According to r²SCAN+rVV10, O substituting for N (site 4 of 6) in ScGa2Al3N6 (P3m1) (1 in 18) has a substitution energy of -0.57 eV.

According to PET-OMat-S (machine-learned potential), the point defect In_{Sb} in RhZr6Sb2 (P31m) (sublattice concentration 1/6) has a substitution energy of 1.25 eV.

At the HSE06 level, Na substituting for Sn in Cu2ZnSnSe4 (I-42m) (1 in 4) (remark: doubtful: it includes the strain energy of another functional's geometry) shows a substitution energy of 2.09 eV.

According to HSE06, the point defect Hf_{Sn} in Sn2Ba3O7 (I4/mmm) (sublattice concentration 1/4) (remark: doubtful: it includes the strain energy of another functional's geometry) has a substitution energy of -6.29 eV.

At the WC level, the point defect Pd_{Cu} (next to 1 Ag, 1 Co and 10 Cu) in Cu5AgCo (P1) (sublattice concentration 1/20) (remark: doubtful: it includes the strain energy of another functional's geometry) shows a substitution energy of -0.34 eV.

According to LDA, the point defect Al_{Si} in Rh4YSi2 (P42/mnm) (sublattice concentration 1/8) (remark: doubtful: it includes the strain energy of another functional's geometry) has a substitution energy of 0.79 eV.

According to r2SCAN, the point defect S_{P} (site 1 of 4) in ordered AlP0.625Sb0.375 (Amm2) (sublattice concentration 1/20) (remark: doubtful) has a substitution energy of 0.42 eV.

At the HSE06 level, Ir substituting for Zn in zinc-blende ZnSe (F-43m) (1 in 16) (remark: doubtful: it includes the strain energy of another functional's geometry) shows a substitution energy of 3.25 eV.

According to PBEsol, the point defect Ge_{Bi} in BiPd5Se (P4/mmm) (sublattice concentration 1/4) has a substitution energy of -0.18 eV.

According to MACE-MPA-0 (machine-learned potential), the point defect As_{Si} (4-fold site) in ZnCu4La2Si3 (C222) (sublattice concentration 1/9) has a substitution energy of -0.46 eV.

At the HSE06+D3(BJ) level, the point defect P_{S} (site 1 of 6) in TiZrHfS6 (P3m1) (sublattice concentration 1/24) (remark: doubtful: it includes the strain energy of another functional's geometry) shows a substitution energy of 3.19 eV.

According to WC, the point defect In_{Zn} in ZnTiSc2N (P2/m) (sublattice concentration 1/6) (remark: doubtful: it includes the strain energy of another functional's geometry) has a substitution energy of -0.69 eV.

According to BEEF-vdW, the point defect B_{C} in Hf2CSb (R-3m) (sublattice concentration 1/7) (remark: doubtful: it includes the strain energy of another functional's geometry) has a substitution energy of 0.45 eV.

At the PBEsol level, the point defect Ru_{Fe} in PtFeZr2Sb2 (I-42d) (sublattice concentration 1/4) shows a substitution energy of -0.31 eV.

According to PBEsol, the point defect Li_{Ag} in Al7AgCa2 (P-4m2) (sublattice concentration 1/4) has a substitution energy of 0.37 eV.

According to PBEsol, Hf substituting for Zr (14-fold site) in Zr6RuBi2 (P31m) (1 in 18) has a substitution energy of 0.07 eV.

According to r2SCAN, the point defect Cd_{Bi} in BiCu4Mg (F-43m) (sublattice concentration 1/4) (remark: doubtful) has a substitution energy of -1.10 eV.

According to N12, the point defect S_{Sb} (site 4 of 6) in AlIn5Sb6 (P3m1) (sublattice concentration 1/18) (remark: doubtful: it includes the strain energy of another functional's geometry) has a substitution energy of 0.31 eV.

According to PBEsol, Pb substituting for In (site 3 of 3) in Ba2Ag3In4Ga (C222) (1 in 12) has a substitution energy of 0.10 eV.

At the PBEsol level, the point defect S_{Si} (site 2 of 2) in B3Si (Imma) (sublattice concentration 1/8) shows a substitution energy of -0.27 eV.

At the PBEsol level, the point defect Cu_{Fe} (16-fold site) in Fe5Hf (F-43m) (sublattice concentration 1/20) shows a substitution energy of 0.26 eV.

According to SevenNet-0 (machine-learned potential), the point defect Al_{Si} (next to 6 Pd and 3 Zr) in PdZrSi (P31m) (sublattice concentration 1/9) has a substitution energy of 0.31 eV.

According to r2SCAN, the point defect Se_{Sb} (site 1 of 2) in ordered In0.75Ga0.25Sb (C2) (sublattice concentration 1/12) (remark: doubtful: the cells may differ in a second way, such as a distortion that only some of them made, so their differences needn't come from the stated change) has a substitution energy of -0.69 eV.

At the PBEsol level, the point defect Nb_{Sc} in Sn3CoIr2Sc3 (P-62m) (sublattice concentration 1/9) shows a substitution energy of 1.02 eV.

According to PET-MAD-S 1.6 (machine-learned potential), Pd substituting for Al (site 1 of 2) in D022 VAl3 (I4/mmm) (1 in 27) has a substitution energy of 0.27 eV.

At the MACE-MPA-0+D3(BJ) (machine-learned potential) level, the point defect Bi_{Ag} in chalcopyrite silver thioaluminate (sublattice concentration 1/8) shows a substitution energy of 1.41 eV.

At the LDA level, La substituting for Sc (8-fold site) in Sc4IrPt2Zn (R-3m) (1 in 16) (remark: doubtful: it includes the strain energy of another functional's geometry) shows a substitution energy of 1.33 eV.

According to MACE-MPA-0 (machine-learned potential), the point defect Cu_{Mn} in Mn2GeBr6 (C2/m) (sublattice concentration 1/8) (remark: doubtful: it includes the strain energy of another functional's geometry) has a substitution energy of 1.42 eV.

According to r2SCAN, the point defect F_{N} in tricobalt nitride (P6322) (sublattice concentration 1/6) (remark: doubtful) has a substitution energy of -1.19 eV.

According to r2SCAN, the point defect Mo_{Nb} (site 3 of 3) in Nb3HfCN2 (C2) (sublattice concentration 1/15) has a substitution energy of 1.04 eV.

According to r2SCAN, the point defect Sb_{Ge} in Ru2YGe2 (I4/mmm) (sublattice concentration 1/10) has a substitution energy of 0.58 eV.

According to MACE-MPA-0+D3(BJ) (machine-learned potential), the point defect Cd_{Zn} (site 1 of 2) in ZnSn3O4 (Amm2) (sublattice concentration 1/4) has a substitution energy of 0.19 eV.